Calculated properties

With DFT-r2SCAN, we obtain for beta-CeS$_{2}$ (temperature: 600 K) a third-order force as a percentage of the second-order force for classical thermal displacements of 24, a percent of heat-carrying phonon scattering due to four-phonon processes of 8 and a tunnelling contribution as a percentage of thermal conductivity of 16.
Calculations on NiGeTeO$_{6}$ [P-31c] (temperature: 300 K) with r2SCAN+U yield a third-order force as a percentage of the second-order force for classical thermal displacements of 11, a percent of heat-carrying phonon scattering due to four-phonon processes of 5 and a tunnelling contribution as a percentage of thermal conductivity of 2.
With DFT-r2SCAN, we obtain for La2Ni2In [P4/mbm] a plasma frequency along the a axis of 3.4 eV and a plasma energy along the c axis of 4.1 eV.
Calculations on Ba2Ca(BO3)2 [R-3m] with DFT-r2SCAN yield an average second-order on-site IFC of Ba atoms of 98 N/m, an average second-order on-site IFC of Ca atoms of 173 N/m, an average second-order on-site IFC of B atoms of 597 N/m and an average second-order on-site IFC of O atoms of 281 N/m.
With DFT-r2SCAN, we obtain for Cu6SnWS8 [F-43m] (at 300 K) a heat-carrier mean free path (median) of 180 nm, a v$_{median}$ of heat-carrying phonons of 1.9 km/s and a median phonon scattering time for heat-carrying modes of 68 ps.
With r2SCAN+rVV10, we obtain for Ba3Mg2Sb4 [C2/m] (at 600 K) (remark: metallic, and in good metals electrons carry most of the heat; the lattice part leaves out scattering by electrons, so may be too high) a lattice heat conductivity of 1.0 W/mK, an isotopically pure κ$_{ph}$ of 1.0 W/mK, a lattice thermal conductivity including grain-boundary scattering (100 nm grains) of 0.86 W/mK, a lattice component of thermal diffusivity of 0.87 mm²/s, an isochoric heat capacity Cv of 1.17 MJ/(m³ K) and an anharmonic phonon line width in % of frequency (heat-capacity-weighted average) of 3.2.
Calculations on holes in 1T-ZrS2 [P-3m1] with r2SCAN+SOC (remark: The undoped crystal's own electrons and holes change the coefficient by 10 μV/K or more up to 10¹⁸ per cm³ at 900 K, and the second set's often at heavier doping and lower temperature too. Those values hang on the gap, and on giving electrons and holes the same relaxation time. r2SCAN usually makes a gap too narrow. HSE06 gives these bands a gap of 1.66 eV) yield an absolute Seebeck coefficient S(T = 300 K) at doping level N = 1e+18 cm⁻³ of 581 uV/K, an absolute Seebeck coefficient S(T = 300 K) at doping level N = 1e+19 cm⁻³ of 383 uV/K, an absolute Seebeck coefficient S(T = 300 K) at doping level N = 1e+20 cm⁻³ of 185 uV/K and an absolute Seebeck coefficient S(T = 300 K) at doping level N = 1e+21 cm⁻³ of 43 uV/K.
With DFT-r2SCAN, we obtain for AgSb$_{5}$O$_{13}$ [Cmcm] (temperature: 600 K) a lattice thermal conductivity along the a axis of 2.4 W/mK, a lattice thermal conductivity along the b axis of 1.9 W/mK and a κ$_{lat}$ (c axis) of 1.4 W/mK.
With DFT-r2SCAN, we obtain for Mg$_{6}$CdZnO$_{8}$ [P4/mmm] (temperature: 300 K) a third-order force as a percentage of the second-order force for classical thermal displacements of 14 and a percent of heat-carrying phonon scattering due to four-phonon processes of 8.
With HSE06+SOC, we obtain for hole transport in GeSb$_{2}$Se$_{4}$ [R3m] an absolute Seebeck coefficient S(T = 300 K) at doping level N = 1e+18 cm⁻³ of 149 uV/K, an absolute Seebeck coefficient S(T = 300 K) at doping level N = 1e+19 cm⁻³ of 171 uV/K, an absolute Seebeck coefficient S(T = 300 K) at doping level N = 1e+20 cm⁻³ of 70 uV/K and an absolute Seebeck coefficient S(T = 300 K) at doping level N = 1e+21 cm⁻³ of 23 uV/K.
With DFT-r2SCAN, we obtain for CsIn$_{3}$ [I-4m2] an average second-order on-site IFC of Cs atoms of 19 N/m and an average second-order on-site IFC of In atoms of 72 N/m.
With DFT-r2SCAN, we obtain for CsNa$_{2}$Be$_{6}$(BO$_{3}$)$_{5}$ [C2] a C$_{44}$ of 68.4 GPa, a C$_{55}$ of 61.3 GPa, a C$_{66}$ of 17.8 GPa, a C$_{15}$ of -14.4 GPa, a C$_{25}$ of 8.0 GPa and a C$_{35}$ of 37.5 GPa.
Calculations on electron carriers in Ba$_{2}$Zr$_{7}$O$_{16}$ [R-3] with HSE06+SOC yield an absolute Seebeck coefficient S(T = 300 K) at doping level N = 1e+18 cm⁻³ of -667 uV/K, an absolute Seebeck coefficient S(T = 300 K) at doping level N = 1e+19 cm⁻³ of -468 uV/K, an absolute Seebeck coefficient S(T = 300 K) at doping level N = 1e+20 cm⁻³ of -270 uV/K and an absolute Seebeck coefficient S(T = 300 K) at doping level N = 1e+21 cm⁻³ of -76 uV/K.
With DFT-r2SCAN, we obtain for Zn$_{2}$SnSiP$_{4}$ [I-4] (temperature: 300 K) a lattice thermal conductivity along the a axis of 29 W/mK, a lattice thermal conductivity along the b axis of 29 W/mK and a κ$_{lat}$ (c axis) of 26 W/mK.
Calculations on NASICON-type CaTi$_{4}$(PO$_{4}$)$_{6}$ with DFT-r2SCAN yield an isochoric specific heat capacity (298 K) of 0.701 kJ/(kg K).
Calculations on TaPtS$_{5}$ [Cmcm] with HSE06+SOC yield a σ/τ (undoped, 300 K) of 120 ×10¹⁸ per Ω m s, a σ/τ (undoped, 600 K) of 120 ×10¹⁸ per Ω m s and a σ/τ (undoped, 900 K) of 120 ×10¹⁸ per Ω m s.
With r2SCAN+rVV10 and r2SCAN, we obtain for Ag$_{3}$TaSe$_{4}$ [P-43m] (remark: signs depend on the cell's orientation) a piezo coefficient d14 of -10.5 pC/N.
With HSE06+SOC, we obtain for hole transport in PbZrO$_{4}$ [I4$_{1}$/a] a maximum PF/τ at room temperature of 7.5 ×10¹⁰ W/(m K² s), a maximum PF/τ at 600 K of 23 ×10¹⁰ W/(m K² s) and a maximum PF/τ at 900 K of 37 ×10¹⁰ W/(m K² s).
With HSE06+SOC, we obtain for hole transport in Ba$_{2}$ZnSc(BO$_{3}$)$_{3}$ [P-1] (remark: The holes are so heavy that they may hop rather than move in bands, which the calculation assumes) an absolute Seebeck coefficient S(T = 600 K) at doping level N = 1e+18 cm⁻³ of 798 uV/K, an absolute Seebeck coefficient S(T = 600 K) at doping level N = 1e+19 cm⁻³ of 600 uV/K, an absolute Seebeck coefficient S(T = 600 K) at doping level N = 1e+20 cm⁻³ of 401 uV/K and an absolute Seebeck coefficient S(T = 600 K) at doping level N = 1e+21 cm⁻³ of 201 uV/K.
With r2SCAN+rVV10, we obtain for Te2SeO7 [Pmn21] (at 300 K) a lattice heat conductivity of 1.6 W/mK, an isotopically pure κ$_{ph}$ of 1.6 W/mK, a lattice thermal conductivity including grain-boundary scattering (100 nm grains) of 1.3 W/mK, a lattice component of thermal diffusivity of 0.78 mm²/s, an isochoric heat capacity Cv of 2.07 MJ/(m³ K) and an anharmonic phonon line width in % of frequency (heat-capacity-weighted average) of 2.8.
With DFT-r2SCAN, we obtain for PrInO$_{3}$ [Pnma] an rms vibrational amplitude of O in the a direction at 298 K of 0.084 angstrom, a root mean square displacement (RMSD) of O along the crystallographic b axis at 298 K of 0.094 angstrom and a root-mean-square displacement of oxygen along the c axis at 298 K of 0.086 angstrom.
With r2SCAN+U, we obtain for BiMnIrO$_{6}$ [P4$_{2}$nm] (remark: without LO-TO splitting) a highest Γ-point phonon frequency of 663 cm-1.
Calculations on Rb2Gd4Cu4S9 [C2/m] with DFT-r2SCAN yield a one-dimensional rms displacement of Rb atoms at 298 K of 0.124 angstrom, a one-dimensional rms displacement of Gd atoms at 298 K of 0.084 angstrom, a one-dimensional rms displacement of Cu atoms at 298 K of 0.130 angstrom and a one-dimensional rms displacement of S atoms at 298 K of 0.091 angstrom.
Calculations on LaPdIrO$_{6}$ [P-31c] with DFT-r2SCAN (remark: without LO-TO splitting) yield a highest Γ-point phonon frequency of 693 cm-1.
Calculations on AgCuAs2O6 [C2/c] with DFT-r2SCAN yield an isochoric specific heat capacity (298 K) of 0.462 kJ/(kg K).
Calculations on KNa$_{2}$BN$_{2}$ [I4/mmm] with DFT-r2SCAN yield a centroid of the K-projected phonon DOS of 109 cm-1, a centroid of the Na-projected phonon DOS of 207 cm-1, a centroid of the B-projected phonon DOS of 773 cm-1 and a centroid of the N-projected phonon DOS of 464 cm-1.
With DFT-r2SCAN, we obtain for Ho$_{3}$CuSiS$_{7}$ [P6$_{3}$] (temperature: 600 K) a frequency ω at which the normalized cumulative κ$_{L}$ of 100 nm grains reaches 50% of 42 cm-1 and a frequency ω at which the normalized cumulative κ$_{L}$ of 100 nm grains reaches 90% of 113 cm-1.
With r2SCAN and r2SCAN+rVV10, we obtain for BaAg2SiTe3Se [Cm] an ε$_{s}$ of 12.
Calculations on Na$_{3}$RuO$_{4}$ [C2/m] (temperature: 300 K) with DFT-r2SCAN yield a 50% quantile of the κ$_{L}$-weighted phonon frequency distribution of 63 cm-1 and a 90% quantile of the κ$_{L}$-weighted phonon frequency distribution of 224 cm-1.
Calculations on CsMnAs [P4/nmm] with r2SCAN+rVV10 and HSE06 yield a high-frequency relative permittivity of 7.07, an ionic dielectric constant of 3.26, a refr. index of 2.66, a Δn of 0.405, a sub-bandgap reflectance of 0.206 and a high-frequency polarizability α$_{∞}$ of 13.5 Å³ per formula unit.
With HSE06+SOC, we obtain for hole transport in CsCl-type RbBr a maximum PF/τ at room temperature of 49 ×10¹⁰ W/(m K² s), a maximum PF/τ at 600 K of 83 ×10¹⁰ W/(m K² s) and a maximum PF/τ at 900 K of 93 ×10¹⁰ W/(m K² s).
With DFT-r2SCAN, we obtain for defect chalcopyrite ZnGa$_{2}$S$_{4}$ [I-4] a one-dimensional rms displacement of Zn atoms at 0 K of 0.048 angstrom, a one-dimensional rms displacement of Ga atoms at 0 K of 0.043 angstrom and a one-dimensional rms displacement of S atoms at 0 K of 0.051 angstrom.